Simulation summary

Zn2BaO3 (Immm, #71) / PBEsol / net moment: 0.00 μB per atom